First-principles data

With r²SCAN, we obtain for CuAuCdGeS3Te (space group P1) an orientationally averaged effective hole mass (harmonic average) of 0.596 m0, a highest Γ-point phonon frequency of the simulation cell of 355.3 1/cm and a ΔE_mix vs. Cm Cu2CdGeS3Te and Cm Au2CdGeS3Te of 1.003 meV per atom.
With rev-vdW-DF2, we obtain for tetragonal TlAgS (space group P4/nmm, #129) an orientationally averaged effective hole mass (harmonic average) of 0.694 m0, a shear modulus (VRH average) of 5.69 GPa, a Young's modulus (Voigt–Reuss–Hill average) of 16.21 GPa, a single-crystal elastic constant C11 of 54.77 GPa and a single-crystal elastic constant C12 of 26.10 GPa.
Calculations on monoclinic AsP5 (space group Cm, #8) with optB88-vdW yield an orientationally averaged effective hole mass (harmonic average) of 0.462 m0.
Calculations on monoclinic ordered Mg0.5Cd0.25Zn0.25Se0.25S0.75 (space group Pm, #6) with OFR2 yield an orientationally averaged effective hole mass (harmonic average) of 0.541 m0 and a ΔE_mix vs. Amm2 Mg2CdZnSe4 and Amm2 Mg2CdZnS4 of 6.956 meV per atom.
Calculations on K3NbO4 (space group I4/mmm) with r²SCAN (remark: doubtful) yield an orientationally averaged effective hole mass (harmonic average) of 0.722 m0.
Calculations on rhombohedral MgCa3C4N8 (space group R-3m, #166) with GGA-PBEsol yield an orientationally averaged effective hole mass (harmonic average) of 0.881 m0, a shear modulus (VRH average) of 21.49 GPa, a Young's modulus (Voigt–Reuss–Hill average) of 59.16 GPa, a single-crystal elastic constant C11 of 111.2 GPa, a single-crystal elastic constant C12 of 39.84 GPa and a single-crystal elastic constant C13 of 57.89 GPa.
With r2SCAN+D3(BJ), we obtain for monoclinic ZnPbBr2I2 (space group C2/m, #12) an orientationally averaged effective hole mass (harmonic average) of 0.698 m0.
Calculations on tetragonal ordered ZnS0.8Se0.2 (space group I-4, #82) with r²SCAN yield an orientationally averaged effective hole mass (harmonic average) of 0.378 m0.
With GGA-PBEsol, we obtain for rhombohedral ordered ZnGa1.5In0.5O4 (space group R-3m, #166) (remark: doubtful) an orientationally averaged effective hole mass (harmonic average) of 1.885 m0.
Calculations on SrYAgS3 (space group Cmcm) with r²SCAN yield an orientationally averaged effective hole mass (harmonic average) of 0.651 m0.
With rev-vdW-DF2, we obtain for rhombohedral Tl2SrO2 (space group R-3m, #166) (remark: doubtful) an orientationally averaged effective hole mass (harmonic average) of 0.502 m0.
With GGA-PBEsol, we obtain for monoclinic ordered Rb0.2K0.8F (space group C2/m, #12) (remark: doubtful) an orientationally averaged effective hole mass (harmonic average) of 2.697 m0.
With vdW-DF3-opt2, we obtain for rhombohedral BiIn2NaI6 (space group R3, #146) an orientationally averaged effective hole mass (harmonic average) of 4.118 m0.
With SG4, we obtain for BaSr2SiO5 (space group Fmmm) (remark: doubtful) an orientationally averaged effective hole mass (harmonic average) of 1.064 m0.
With r²SCAN, we obtain for Ga3Al3B2P8 (space group R3m) an orientationally averaged effective hole mass (harmonic average) of 0.345 m0.
Calculations on tetragonal Nb2PbBaN2O4 (space group I4mm, #107) with LAK yield an orientationally averaged effective hole mass (harmonic average) of 0.716 m0.
Calculations on rhombohedral ordered Cd0.25Zn0.75Se0.25Te0.75 (space group R3m, #160) with r²SCAN yield an orientationally averaged effective hole mass (harmonic average) of 0.241 m0 and a highest Γ-point phonon frequency of the simulation cell of 181.2 1/cm.
Calculations on monoclinic SnPbSr2O6 (space group P2_1/c, #14) with MS1 (remark: doubtful) yield an orientationally averaged effective hole mass (harmonic average) of 0.895 m0.
Calculations on orthorhombic HgSr2F6 (space group Immm, #71) with r2SCAN+D3(BJ)-ATM (remark: doubtful) yield an orientationally averaged effective hole mass (harmonic average) of 3.349 m0.
With rev-vdW-DF2, we obtain for monoclinic Bi2S2Te (space group C2/m, #12) an orientationally averaged effective hole mass (harmonic average) of 0.446 m0, a shear modulus (VRH average) of 22.38 GPa, a Young's modulus (Voigt–Reuss–Hill average) of 56.22 GPa, a single-crystal elastic constant C11 of 81.31 GPa and a single-crystal elastic constant C12 of 26.66 GPa.
Calculations on cubic SnIrZrLi (space group F-43m, #216) with DFT-LDA yield an orientationally averaged effective hole mass (harmonic average) of 0.655 m0, a shear modulus (VRH average) of 84.22 GPa, a Young's modulus (Voigt–Reuss–Hill average) of 216.5 GPa, a single-crystal elastic constant C11 of 240.8 GPa and a single-crystal elastic constant C12 of 131.8 GPa.
Calculations on rhombohedral PtBaH2 (space group R-3m, #166) with r²SCAN yield an orientationally averaged effective hole mass (harmonic average) of 0.644 m0.
With DFT-LDA, we obtain for Ba2LaBiO6 (space group R-3) (remark: doubtful) an orientationally averaged effective hole mass (harmonic average) of 1.616 m0.
With rVV10, we obtain for triclinic Ca3At2I4 (space group P-1, #2) an orientationally averaged effective hole mass (harmonic average) of 0.565 m0, a shear modulus (VRH average) of 8.16 GPa, a Young's modulus (Voigt–Reuss–Hill average) of 20.95 GPa, a highest Γ-point phonon frequency of the simulation cell of 198.4 1/cm, a ΔE_mix vs. P-3m1 CaAt2 and P-3m1 CaI2 of 1.344 meV per atom and a VRH Poisson's ratio of 0.283.
Calculations on LaSb2O4I (space group P4/mmm) with DFT-LDA yield an orientationally averaged effective hole mass (harmonic average) of 0.718 m0.
Calculations on orthorhombic ordered In0.2Ga0.2Al0.6As (space group Imm2, #44) with GGA-PBEsol yield an orientationally averaged effective hole mass (harmonic average) of 0.170 m0, a shear modulus (VRH average) of 36.82 GPa, a Young's modulus (Voigt–Reuss–Hill average) of 93.58 GPa, a VRH Poisson's ratio of 0.271 and a H_V (empirical estimate) of 5.560 GPa.
With r²SCAN, we obtain for trigonal Bi2CaO6 (space group P-31m, #162) an orientationally averaged effective hole mass (harmonic average) of 3.610 m0.
Calculations on trigonal Bi4P2S3 (space group P-3m1, #164) with rVV10 (remark: doubtful) yield an orientationally averaged effective hole mass (harmonic average) of 0.410 m0.
Calculations on MgHgZn2S4 (space group R3m) with GGA-PBEsol yield an orientationally averaged effective hole mass (harmonic average) of 0.398 m0, a shear modulus (VRH average) of 23.14 GPa, a Young's modulus (Voigt–Reuss–Hill average) of 62.21 GPa, a single-crystal elastic constant C11 of 100.8 GPa and a single-crystal elastic constant C12 of 48.21 GPa.
Calculations on triclinic ordered Mg0.25Zn0.75SnAs2 (space group P1, #1) with r²SCAN yield an orientationally averaged effective hole mass (harmonic average) of 0.111 m0.
Calculations on monoclinic Ca2SrTeSe2 (space group Cm, #8) with GGA-PBEsol (remark: doubtful: it relaxed to a cell whose proportions differ from the given one's by over 8%) yield an orientationally averaged effective hole mass (harmonic average) of 0.369 m0, a shear modulus (VRH average) of 28.84 GPa, a Young's modulus (Voigt–Reuss–Hill average) of 71.31 GPa, a highest Γ-point phonon frequency of the simulation cell of 244.4 1/cm, a ΔE_mix vs. P-3m1 SrCa2Te3 and P-3m1 SrCa2Se3 of 22.73 meV per atom and a VRH Poisson's ratio of 0.236.
With PBEsol+SOC, we obtain for rhombohedral ZnPdLa2O6 (space group R-3, #148) an orientationally averaged effective hole mass (harmonic average) of 2.324 m0.